Simulation summary

compound; system; method; remark; Si-H separation at the saddle point for the dissociating bond [angstrom]; imaginary frequency of the transition state (magnitude, rigid slab) [cm-1]; Q_ads^TS (Bader, net) [e]; zero-point energy correction to the forward activation energy [eV]
reaction Si₃H₈* → SiH₃SiH₂SiH₂* + H* on Ni-terminated δ-Ni₂Si(100) (axes b < a < c) precovered with 5.7 CO per nm²; slab cell with a surface area of 1.05 nm²; rev-vdW-DF2; the layer rearranges into a higher form than its reference, and a lower one may exist; 2.23; 373; 0.07; -0.04
elementary step SiHCl₃* + * → SiCl₃* + H* on Rh(100); -; rev-vdW-DF2; "it probably has a faster way to split; the saddle is mainly another motion than the bond's breaking"; 1.48; 25; 0.02; 0.00